Simulation summary

PtIrMoW (Pmmm, No. 47) by r2SCAN+rVV10 → density of states within about 0.2 eV of the Fermi level 0.541 states/eV per atom, mean Fermi velocity 5.218 10⁵ m/s